Calculated properties

compound  case  theory  remark  result
parallel bilayer of GaSe-type AlS on PtS2 sliding from AbC AbbA to AbC BccB stacking  site letters run upward, cations lowercase and anions uppercase, layers constrained to equal in-plane lattice constants  r2SCAN+rVV10  not checked against measurements  sliding barrier (out of AbC BccB stacking) 14.47 meV per unit cell; sliding barrier per area (out of AbC BccB stacking) 1.332 meV/Å²; sliding barrier (out of AbC AbbA stacking) 14.12 meV per unit cell; peak interlayer shear stress (out of AbC BccB stacking) 316 MPa
parallel MgBr₂-on-SnSe₂ heterobilayer sliding from the AbC AbC to the AbC BcA configuration  site letters run upward, cations lowercase and anions uppercase, layers constrained to equal in-plane lattice constants  r2SCAN+rVV10  not checked against measurements  sliding barrier (out of AbC AbC stacking) 13.23 meV per unit cell; sliding barrier per area (out of AbC AbC stacking) 1.048 meV/Å²; sliding barrier (out of AbC BcA stacking) 10.60 meV per unit cell; peak interlayer shear stress (out of AbC AbC stacking) 230 MPa